DFT results

HSE06 gives an added C atom (bonded to 1 O at 1.20 Å, 1 C at 1.53 Å and 1 Si at 1.92 Å; 0.8 Å into the amorphous SiO2 from the interface) at interstitial C (charge 0; 0.8 Å into the amorphous SiO2 from the interface) in a stack of SiO2 on 4H-SiC(11-20) (remark: one small model of the interface; atoms move off their sites) an IAO-derived net atomic charge q(C) in the ground state of 0.10 e.